DFT results

[r2SCAN meta-GGA] Cu4ZnO3 (C2) (remark: the magnetic order is undecided): largest local moment = 0.60 μB, saturation magnetic polarisation Js = 0.00 T, abs((N_↑ − N_↓)/(N_↑ + N_↓)) at EF = 0.00 %, energy advantage of parallel spin alignment over the best alternative arrangement = -40 meV per magnetic atom
[AFQMC on cohesion (with the RPA's size correction)] AlLiO₄Ti (Imma, #74): AFQMC cohesive energy = 6.07 eV atom⁻¹, correlation fraction of the cohesive energy (E_coh^corr/E_coh) = 36 %